We ran DFT (LDA) on a neutral Ni vacancy in Ca2MgNi2 in P4/mbm (30-atom cell) and found that its electronic density of states near the Fermi level (within about 0.4 eV) is 0.640 states/eV per atom.
When Pb(In) in monoclinic Ti₄InN (titanium indium nitride) in P2₁/m (sublattice concentration 1/4) is calculated with BEEF-vdW, the electronic density of states near the Fermi level (within about 0.4 eV) is 0.923 states/eV per atom.
When a neutral Sc-on-Y antisite in Y2Sc2O in P4/mmm (30-atom cell) is calculated with DFT-PBEsol, the electronic density of states near the Fermi level (within about 0.4 eV) is 1.131 states/eV per atom.
When neutral V(Zr) in orthorhombic Zr-In-Sn compound ZrInSn in Cmcm (supercell of 36 atoms) is calculated with DFT (r2SCAN), the electronic density of states near the Fermi level (within about 0.4 eV) is 0.446 states/eV per atom.
When rhombohedral Ta-Nb-Ag compound TaNb₂Ag₆ in R-3m is calculated with DFT (LDA), the electronic density of states near the Fermi level (within about 0.4 eV) is 0.424 states/eV per atom.
When W(Nb) in monoclinic Ta₅Nb₂MoC₈ (tantalum niobium molybdenum carbide) in C2/m (sublattice concentration 1/4) is calculated with DFT (r2SCAN), the electronic density of states near the Fermi level (within about 0.4 eV) is 0.322 states/eV per atom.
We ran MS-B86bl on MgPt4Zn3 in I4/mmm and found that its electronic density of states near the Fermi level (within about 0.4 eV) is 0.229 states/eV per atom.
When P(Si) (site 6 of 9) in trigonal Sn₂Si₉C in P3m1 (sublattice concentration 1/27) is calculated with DFT-PBEsol, the electronic density of states near the Fermi level (within about 0.4 eV) is 0.227 states/eV per atom.
When Ga(Zn) (site 1 of 3) in tetragonal Rh-Pd-Zn compound RhPd₄Zn₅ in P4/mmm (sublattice concentration 1/20) is calculated with DFT (r2SCAN), the electronic density of states near the Fermi level (within about 0.4 eV) is 0.273 states/eV per atom.
When neutral As(Cu) in hexagonal Sr₂PdCuAs₂ (strontium palladium copper arsenide) in P-6m2 (supercell of 24 atoms) is calculated with v2-sregTM (remark: doubtful), the electronic density of states near the Fermi level (within about 0.4 eV) is 0.256 states/eV per atom.
We ran vdW-DF3-opt2 on tetragonal VMoNi₁₂InGa in I4mm and found that its electronic density of states near the Fermi level (within about 0.4 eV) is 0.783 states/eV per atom.
We ran r2SCAN+D3(BJ) on neutral V(Zr) (site 1 of 2) in monoclinic Zr₃TiTe₈ (zirconium titanium telluride) in C2/m (supercell of 24 atoms) and found that its electronic density of states near the Fermi level (within about 0.4 eV) is 0.485 states/eV per atom.
When a neutral Rh vacancy (4-fold site) in AgRh5Se8 in I-4m2 (28-atom cell) is calculated with DFT-PBEsol, the electronic density of states near the Fermi level (within about 0.4 eV) is 0.548 states/eV per atom.
We ran hybrid DFT (HSE06) on Al substituting for Ag in Ag3AsO4 in P-43n (16.7% Al) and found that its electronic density of states near the Fermi level (within about 0.4 eV) is 0.187 states/eV per atom.
When neutral V(Ag) in tetragonal Co-Ag-Cu compound Co₂AgCu in I4/mmm (supercell of 36 atoms) is calculated with DFT-PBEsol, the electronic density of states near the Fermi level (within about 0.4 eV) is 1.137 states/eV per atom, the spin polarization near EF is -73.27 %, the total magnetic moment per cell is 31.28 μB and the largest local spin magnetic moment μ_spin is 1.782 μB.
We ran DFT-PBEsol on Rh substituting for Pt in Pt2CuAl in P4/mmm (1 in 16) and found that its electronic density of states near the Fermi level (within about 0.4 eV) is 0.260 states/eV per atom.
When a neutral vanadium antisite on the tantalum site (site 1 of 3) in hexagonal Ta₄NbVN₆ (tantalum niobium vanadium nitride) in P-6 (supercell of 36 atoms) is calculated with optB86b-vdW, the electronic density of states near the Fermi level (within about 0.4 eV) is 0.207 states/eV per atom.
We ran hybrid DFT (HSE06) on Mn(Pt) in orthorhombic PtGe₂ (platinum germanide) in Pnnm (sublattice concentration 1/8) and found that its electronic density of states near the Fermi level (within about 0.4 eV) is 0.280 states/eV per atom, its spin polarization near EF is -4.57 %, its total magnetic moment per cell is 3.299 μB and its largest local spin magnetic moment μ_spin is 3.510 μB.
We ran DFT-PBEsol on trigonal Ta₅NbAs₃P₃ in P3m1 and found that its electronic density of states near the Fermi level (within about 0.4 eV) is 0.209 states/eV per atom.
When neutral Oᵢ in monoclinic HfMoPt₄Si₆ (hafnium molybdenum platinum silicide) in Pm (supercell of 24 atoms) is calculated with DFT (LDA), the electronic density of states near the Fermi level (within about 0.4 eV) is 0.245 states/eV per atom.
When Cu(Pt) in cubic Hf-Pt-Ni compound HfPtNi₄ in F-43m (sublattice concentration 1/4) is calculated with DFT (r2SCAN), the electronic density of states near the Fermi level (within about 0.4 eV) is 0.940 states/eV per atom.
We ran DFT (r2SCAN) on Bi(V) in a sheet of HfVS₂Se₂ (sublattice concentration 1/6) and found that its electronic density of states near the Fermi level (within about 0.4 eV) is 0.362 states/eV per atom, its spin polarization near EF is 73.56 %, its total magnetic moment per cell is 4.116 μB and its largest local spin magnetic moment μ_spin is 1.283 μB.
We ran HSE12 on In(Sn) (4-fold site) in orthorhombic La-Cu-Al-Sn compound La₂Cu₄AlSn₃ in C222 (sublattice concentration 1/9) and found that its electronic density of states near the Fermi level (within about 0.4 eV) is 0.307 states/eV per atom.
When orthorhombic Cu₂GeSe₃ in Imm2 is calculated with v2-sregTM, the electronic density of states near the Fermi level (within about 0.4 eV) is 0.182 states/eV per atom.